Simulation summary

Within DFT-r2SCAN, Cu6GaGe (space group Pmm2) is found to have a calculated band-gap energy of 0.00 eV.

Within HISS, FI2KSn (space group P21/m) is found to have a calculated band-gap energy of 3.60 eV.

Within SOGGA, the (100) surface of Sc6GeTe5 (space group C2/m) (10.0 Å film) is found to have a calculated band-gap energy of 0.00 eV.

Cu2Na2S4Zr (space group C2/m) was studied in DFT-r2SCAN (remark: doubtful: the gap is so narrow that the bands may be crossed or inverted), where its calculated band-gap energy equals 0.11 eV.